Calculated properties

Q: What does ωB97M-V/SMD//B3LYP-D4 give for the first transition state in the aqueous cleavage of the Si-N bond of Si(SiH3)(NH2)2-NHSiH3 (a cluster model of silicon-rich nitride) by OH⁻ (3 further explicit waters, etchant at 1 mol/L, associative path; at this point: Si-O forms)?
A: The Si(central)–N(leaving) Wiberg index is 0.77, the charge of the central Si in Knizia's intrinsic atomic orbital scheme is 1.37 e, the IAO partial charge of the leaving nitrogen atom is -1.17 e and the Wiberg bond order of the Si–O bond being formed is 0.18.

Task: estimate the ωB97M-V/SMD//B3LYP-D4 result for the second transition state in the aqueous cleavage of the Si-N bond of Si(NH2)2F-NHSiH3 (a cluster model of silicon nitride) by HF2⁻ (2 further explicit waters, etchant at 1 mol/L, associative path; at this point: 2 H transfers).
Answer: Si(central)–N(leaving) Wiberg index 0.73, charge of the central Si in Knizia's intrinsic atomic orbital scheme 1.83 e and IAO partial charge of the leaving nitrogen atom -1.19 e

Q: What does ωB97M-V/SMD//B3LYP-D4 give for the third intermediate in the aqueous cleavage of the Si-N bond of Si(OH)3-NHSi(CH3)3 (a cluster model of SiCN) by F⁻ (3 further explicit waters, etchant at 1 mol/L, associative path; at this point: adduct)?
A: The Si(central)–N(leaving) Wiberg index is 0.37, the charge of the central Si in Knizia's intrinsic atomic orbital scheme is 1.85 e, the IAO partial charge of the leaving nitrogen atom is -0.93 e and the Si-F WBO (newly formed bond) is 0.48.

Q: What does ωB97M-V/SMD//B3LYP-D4 give for the sixth transition state in the aqueous cleavage of the Si-N bond of SiF3-N(SiH3)2 (a cluster model of silicon nitride) by water (helped by F⁻) (3 further explicit waters, etchant at 1 mol/L, associative path; at this point: Si-N breaks)?
A: The Si(central)–N(leaving) Wiberg index is 0.27, the charge of the central Si in Knizia's intrinsic atomic orbital scheme is 2.02 e and the IAO partial charge of the leaving nitrogen atom is -1.13 e.

Task: estimate the ωB97M-V/SMD//B3LYP-D4 result for the second activated complex in the rupture of the Si–N bond of Si(OH)$_3$–NHSiH$_3$ (a cluster mimicking silicon nitride) by H$_2$PO$_4$⁻ in aqueous medium (3 further explicit waters, etchant at 1 mol/L, associative path; at this point: Si-N breaks).
Answer: Si(central)–N(leaving) Wiberg index 0.11, charge of the central Si in Knizia's intrinsic atomic orbital scheme 1.91 e and IAO partial charge of the leaving nitrogen atom -1.00 e

Q: What does ωB97M-V/SMD//B3LYP-D4 give for the third transition state in the aqueous cleavage of the Si-N bond of Si(NH2)3-N(CH3)SiH3 (a cluster model of SiCN) by F⁻ (3 further explicit waters, etchant at 1 mol/L, associative path; at this point: Si-N breaks)?
A: The Si(central)–N(leaving) Wiberg index is 0.12, the charge of the central Si in Knizia's intrinsic atomic orbital scheme is 1.82 e and the IAO partial charge of the leaving nitrogen atom is -0.84 e.

Q: What does ωB97M-V/SMD//B3LYP-D4 give for the third transition state in the aqueous cleavage of the Si-N bond of SiF3-NHSiH3 (a cluster model of silicon nitride) by HF (3 further explicit waters, etchant at 1 mol/L, associative path; at this point: Si-O forms)?
A: The Si(central)–N(leaving) Wiberg index is 0.48, the charge of the central Si in Knizia's intrinsic atomic orbital scheme is 2.05 e, the IAO partial charge of the leaving nitrogen atom is -0.96 e and the Wiberg bond order of the Si–O bond being formed is 0.05.

Task: estimate the ωB97M-V/SMD//B3LYP-D4 result for the second transition state in the aqueous cleavage of the Si-N bond of Si(NH2)2(OH)-N(SiH3)2 (a cluster model of silicon nitride) by water (3 further explicit waters, in pure water, associative path; at this point: Si-N breaks and 2 H transfers).
Answer: Si(central)–N(leaving) Wiberg index 0.42, charge of the central Si in Knizia's intrinsic atomic orbital scheme 1.77 e and IAO partial charge of the leaving nitrogen atom -1.18 e

Task: estimate the ωB97M-V/SMD//B3LYP-D4 result for the third transition state in the aqueous cleavage of the Si-N bond of Si(NH2)2(OH)-NHSiH3 (a cluster model of silicon nitride) by NH3 (3 further explicit waters, etchant at 1 mol/L, associative path; at this point: H transfer).
Answer: Si(central)–N(leaving) Wiberg index 0.40, charge of the central Si in Knizia's intrinsic atomic orbital scheme 1.72 e and IAO partial charge of the leaving nitrogen atom -0.94 e

Task: estimate the ωB97M-V/SMD//B3LYP-D4 result for the fourth intermediate in the aqueous cleavage of the Si-N bond of Si(NH2)2F-NHSiH3 (a cluster model of silicon nitride) by HF2⁻ with NH4⁺ (3 further explicit waters, etchant at 1 mol/L, its parts already together, associative path; at this point: adduct).
Answer: Si(central)–N(leaving) Wiberg index 0.49, charge of the central Si in Knizia's intrinsic atomic orbital scheme 1.89 e and IAO partial charge of the leaving nitrogen atom -0.99 e

Task: estimate the ωB97M-V/SMD//B3LYP-D4 result for the first intermediate in the aqueous cleavage of the Si-N bond of SiF3-NHSi(OH)3 (a cluster model of silicon nitride) by HF with H3O⁺ (3 further explicit waters, etchant at 1 mol/L, its parts already together, associative path; at this point: adduct).
Answer: Si(central)–N(leaving) Wiberg index 0.76, charge of the central Si in Knizia's intrinsic atomic orbital scheme 2.01 e and IAO partial charge of the leaving nitrogen atom -1.22 e

Task: estimate the ωB97M-V/SMD//B3LYP-D4 result for the intermediate in the aqueous cleavage of the Si-N bond of Si(NHSiH3)2(OH)-NHSiH3 (a cluster model of silicon nitride) by HF with acetic acid (3 further explicit waters, etchant at 1 mol/L, its parts already together, associative path; at this point: adduct).
Answer: Si(central)–N(leaving) Wiberg index 0.37, charge of the central Si in Knizia's intrinsic atomic orbital scheme 1.79 e, IAO partial charge of the leaving nitrogen atom -0.94 e and Si-F WBO (newly formed bond) 0.47

Task: estimate the ωB97M-V/SMD//B3LYP-D4 result for the second transition state in the aqueous cleavage of the Si-N bond of Si(OH)3-NHSiH3 (a cluster model of silicon nitride) by H3PO4 with H3O⁺ (3 further explicit waters, etchant at 1 mol/L, its parts already together, associative path; at this point: Si-N breaks).
Answer: Si(central)–N(leaving) Wiberg index 0.17, charge of the central Si in Knizia's intrinsic atomic orbital scheme 1.91 e and IAO partial charge of the leaving nitrogen atom -0.99 e

Q: What does ωB97M-V/SMD//B3LYP-D4 give for the fourth transition state in the aqueous cleavage of the Si-N bond of Si(NH2)2F-NHSiH3 (a cluster model of silicon nitride) by water (helped by HF) (3 further explicit waters, etchant at 1 mol/L, associative path; at this point: Si-O forms)?
A: The Si(central)–N(leaving) Wiberg index is 0.74, the charge of the central Si in Knizia's intrinsic atomic orbital scheme is 1.86 e, the IAO partial charge of the leaving nitrogen atom is -1.21 e and the Wiberg bond order of the Si–O bond being formed is 0.04.

Task: estimate the ωB97M-V/SMD//B3LYP-D4 result for the second intermediate in the aqueous cleavage of the Si-N bond of Si(OH)2-NH in the ring Si(OH)2NH(SiH2NH)3 (a cluster model of silicon nitride) by water (3 further explicit waters, in pure water, associative path; at this point: adduct).
Answer: Si(central)–N(leaving) Wiberg index 0.39, charge of the central Si in Knizia's intrinsic atomic orbital scheme 1.80 e and IAO partial charge of the leaving nitrogen atom -0.93 e

Q: What does ωB97M-V/SMD//B3LYP-D4 give for the Si(NH$_2$)$_2$F-NHSiH$_3$ cluster model of silicon nitride at the third transition state of Si–N cleavage by H$_2$F$_3$⁻(aq) (3 further explicit waters, etchant at 1 mol/L, associative path; at this point: Si-O forms)?
A: The Si(central)–N(leaving) Wiberg index is 0.78, the charge of the central Si in Knizia's intrinsic atomic orbital scheme is 1.86 e, the IAO partial charge of the leaving nitrogen atom is -1.17 e and the Wiberg bond order of the Si–O bond being formed is 0.11.